rhombohedral KCd4As3(10-14) surface (R-3m, No. 166) | r2SCAN | specific surface energy: 0.34 J/m^2
monoclinic Ag2CdSnSe2S2 (Pc, No. 7) | r2SCAN+rVV10 | ρ: 5.38 g/cm3 | energy relative to competing phases: 13 meV/atom | atomization energy per atom: 3.25 eV atom⁻¹